Si-doped t-ZrO2 (P42/nmc, 6.25% Si on cation sites), lattice-matched to the polar phase's (001) plane under 0% biaxial strain, own minimum-energy orientation, cation disorder from a single Zr30Si2O64 SQS | r²SCAN+rVV10 (remark: the tetragonal cell is distorted, and is tetragonal only on average) | effective coordination number of Si 4.0 | mean bond length of Si 1.669 Å | effective coordination number of Zr 6.3 | mean bond length of Zr 2.134 Å | effective coordination number of O 2.9 | mean bond length of O 2.075 Å
rutile-type TiO2–SiO2 superlattice with (110) interfaces, 1 and 1 cation planes in turn, stress-free, space group Pmm2 | r²SCAN+rVV10 (remark: not checked against measurements) | effective coordination number of Si 5.9 | largest displacement of Si from its ideal site 0.01 Å | largest displacement of O from its ideal site 0.11 Å
orthorhombic antipolar Hf0.5Zr0.5O2 (space group No. 61, Pbca) containing silicon on 6.25% of its cation sites, lattice-matched to the polar phase's (111) plane under +2% biaxial strain, own minimum-energy orientation, cation disorder from a single Hf15Zr15Si2O64 SQS | r²SCAN+rVV10 | effective coordination number of Si 4.3 | mean bond length of Si 1.724 Å | effective coordination number of Hf 6.6 | mean bond length of Hf 2.143 Å | effective coordination number of Zr 6.7 | mean bond length of Zr 2.160 Å
polar orthorhombic (Pca21) HfO2 with Si on 6.25% of the cation sites, lattice-matched to the polar phase's (001) plane under -2% biaxial strain, own minimum-energy orientation, cation disorder from a single Hf30Si2O64 SQS | r²SCAN+rVV10 | effective coordination number of Si 5.0 | mean bond length of Si 1.777 Å | effective coordination number of Hf 6.6 | mean bond length of Hf 2.110 Å | effective coordination number of O 3.1 | mean bond length of O 2.070 Å
m-HfO2 (P21/c) with 12.5 cat.% Si clustered on adjacent cation sites, variable-cell relaxation to zero stress, Hf28Si4O64 supercell | r²SCAN+rVV10 (remark: the monoclinic phase is strongly distorted) | effective coordination number of Si 4.8 | mean bond length of Si 1.746 Å | effective coordination number of Hf 6.4 | mean bond length of Hf 2.111 Å | effective coordination number of O 2.9 | mean bond length of O 2.034 Å